MACE-MPA-0 (machine-learned potential) run on tetragonal V3NbC4 [P4/mmm] finished: mean atomic volume = 9.7 Å^3/atom
PBEsol+U run on orthorhombic Pb3SnTi2O9 [Cmmm] finished: me* = 0.34 mₑ
PET-OMAD-S (machine-learned potential) run on monoclinic GaSc2AlN4 [P2/m] finished: mean atomic volume = 10.0 Å^3/atom
DFT (PBEsol) run on tetragonal YSc2AlN4 [I4/mmm], uniaxially strained by +1% along [100] (remark: doubtful: the gap is so narrow that the bands may be inverted) finished: me* = 0.23 mₑ